Simulation summary

At the GGA-PBEsol level, a neutral Ru vacancy (site 1 of 3) in TiRu5Al4 in P4/mmm (40-atom cell, from the pure elements) shows an energy of formation of 1.33 eV. According to SOGGA, a neutral Zn monovacancy (VZn) in Gd2ZnO4 in C2/m (relative to the pure elements, supercell of 28 atoms) (remark: doubtful: it includes the strain energy of another functional's geometry) has an energy of formation of 4.54 eV. At the r²SCAN level, a neutral Ta monovacancy (VTa) in TaMo4 in I4/mmm (25-atom supercell, Ta-rich conditions) shows an energy of formation of 4.72 eV. According to r2SCAN+rVV10, a neutral Cr-on-P antisite (9-fold site) in UCr6P4 in P-6m2 (33-atom cell, from the pure elements) has an energy of formation of 3.08 eV. At the DFT-LDA level, a neutral Mg-on-In antisite in Ca3Mg3In2 in P-62m (24-atom cell, from the pure elements) (remark: doubtful: it includes the strain energy of another functional's geometry) shows an energy of formation of 0.99 eV. According to GAM, a neutral Se monovacancy (VSe) in a sheet of Ta2MoS5Se (relative to the pure elements, supercell of 36 atoms) (remark: doubtful: it includes the strain energy of another functional's geometry) has an energy of formation of 1.07 eV. According to MACE-MPA-0 (machine-learned potential), a neutral Te-on-Sn antisite (site 2 of 2) in Sn3Te4 in R-3m (28-atom cell, Sn-rich) (remark: doubtful: it includes the strain energy of another functional's geometry) has an energy of formation of 1.14 eV. According to GGA-PBEsol, a neutral Br monovacancy (VBr) in KIn2ClBr2 in I4/mmm (relative to the pure elements, supercell of 30 atoms) has an energy of formation of 2.73 eV.